{"formula": "CsPb₂VBr₈", "sg": "No. 2", "xc": "r2SCAN+U+rVV10", "V-site μ_spin magnitude (incl. SOC) [μ_B]": 1.85}
{"formula": "Ba₆PtIn₂", "sg": "No. 14", "xc": "DFT (r2SCAN)", "In-site μ_spin magnitude (incl. SOC) [μ_B]": 0.32, "net μ_spin (SOC) [μB per formula unit]": 2.04}